First-principles data

| formula | space group | system | theory | remark | specific surface energy [J m-2] | measured |
|---|---|---|---|---|---|---|
| O2 Sn1(001) surface | Pnma, No. 62 | t$_{film}$ = 5.6 Å | r2SCAN+D3(BJ) | - | 1.04 | - |
| F1 In1 O3 Se1(001) surface | P-1, No. 2 | t$_{film}$ = 13.1 Å | WC | doubtful: it includes the strain energy of another functional's geometry | 0.39 | - |
| Ge2 La3 Pt4(010) surface | C2/m, No. 12 | t$_{film}$ = 6.5 Å | vdW-DF-cx | doubtful: it includes the strain energy of another functional's geometry | 1.54 | - |
| Br6 Cs1 Sb1 Sn1(11-20) surface | P312, No. 149 | t$_{film}$ = 11.2 Å | DFT-PBEsol | - | 0.09 | - |
| Cu3 Ni4 Zn1(100) surface | I4/mmm, No. 139 | t$_{film}$ = 4.0 Å | DFT-PBEsol | - | 1.98 | - |
| Li1 O2 Rb1 Zn1(110) surface | C2/m, No. 12 | t$_{film}$ = 12.7 Å | DFT-PBEsol | - | 0.84 | - |
| Cu2 Ge1 Hg1 S1 Se3(010) surface | Cm, No. 8 | t$_{film}$ = 4.0 Å | r2SCAN+D3(BJ)-ATM+SOC | doubtful: it includes the strain energy of another functional's geometry | 0.51 | - |
| Co1 Ru1 Sc4(100) surface | I422, No. 97 | t$_{film}$ = 15.6 Å | DFT-PBEsol | - | 1.38 | - |
| N3 W1 Y1(100) surface | Ama2, No. 40 | t$_{film}$ = 7.5 Å | DFT-PBEsol | - | 1.38 | - |
| Ce2 N2 Se1(11-20) surface | P-3m1, No. 164 | t$_{film}$ = 5.8 Å | DFT (r2SCAN) | - | 1.07 | - |
| Au3 K1 Sn3(100) surface | Pmmn, No. 59 | t$_{film}$ = 7.0 Å | hybrid DFT (HSE06) | doubtful: it includes the strain energy of another functional's geometry | 0.46 | - |
| Co2 Sc2 Zn1(100) surface | Immm, No. 71 | t$_{film}$ = 7.9 Å | DFT (r2SCAN) | - | 1.78 | - |
| Ba1 Co1 O3(100) surface | Cmcm, No. 63 | t$_{film}$ = 8.5 Å | DFT (r2SCAN) | - | 0.68 | - |
| Zr4RhGa | I422 | (100) surface, 16.6 Å film | PET-OMat-S (machine-learned potential) | - | 1.66 | - |
| IrCo4Pt | P-3m1 | (10-10) surface, 6.8 Å film | DFT (r2SCAN) | - | 2.29 | - |
| Mg1 Sc1 Y2(110) surface | P4/mmm, No. 123 | t$_{film}$ = 12.4 Å | DFT (r2SCAN) | - | 1.03 | - |
| HfFe4Ge6 | I-42m | (001) surface, 8.6 Å film | HISS | doubtful: it includes the strain energy of another functional's geometry | 1.90 | - |
| C1 Hf6 N5(100) surface | C2/m, No. 12 | t$_{film}$ = 13.5 Å | DFT-PBEsol | - | 1.56 | - |
| ErOs2Si2 | I4/mmm | (100) surface, 6.2 Å film | SevenNet-0 (machine-learned potential) | - | 1.90 | - |
| N5 Nb2 Zr3(110) surface | C2/m, No. 12 | t$_{film}$ = 12.0 Å | DFT-PBEsol | - | 2.55 | - |
| Ag1 In8(101) surface | I4/mmm, No. 139 | t$_{film}$ = 8.2 Å | DFT-PBEsol | doubtful: the cells may differ in a second way, such as a distortion that only some of them made, so their differences needn't come from the stated change | 0.46 | - |
| Nb1 Pd1 Si1(010) surface | Pnma, No. 62 | t$_{film}$ = 3.7 Å | rMS-RPBEl | doubtful: it includes the strain energy of another functional's geometry | 2.16 | - |
| Cu3 In1(0001) surface | P6$_3$/mmc, No. 194 | t$_{film}$ = 6.4 Å | DFT (r2SCAN) | - | 1.13 | - |
| polar orthorhombic ZrO$_2$(110) surface | - | t$_{film}$ = 7.3 Å | DFT (LDA) | doubtful: it includes the strain energy of another functional's geometry | 1.68 | ZrO2 (phase not stated): mean surface energy 0.6 J/m² |